We ran r2SCAN+rVV10//rev-vdW-DF2 on the reaction SiH(CH3)3* → Si(CH3)3* + H* on Ru(0001) precovered with 1.3 hfac per nm² (1.59 nm² cell, hfac: hexafluoroacetylacetonate) (remark: the same calculation in rev-vdW-DF2 missed its lab check on clean surfaces' barriers; any barrier to entering the layer is left out; no saddle was found on the path) and found that its Ea,app along the proposed path (gas-phase reactant as reference) is -1.42 eV. We ran rev-vdW-DF2 on SiH2I2* → SiHI2* + H* over Si-terminated TaSi2(10-12) in the presence of 3.9 N(CH3)2 per nm² (slab cell with a surface area of 1.53 nm²) (remark: this method missed its lab check on clean surfaces' barriers; the layer rearranges into a higher form than its reference, and a lower one may exist; the barrier may be far too high, as the top wasn't joined to the reactant; any barrier to entering the layer is left out; no saddle, as the path falls straight to the products) and found that its Ea,app along the proposed path (gas-phase reactant as reference) is 0.24 eV.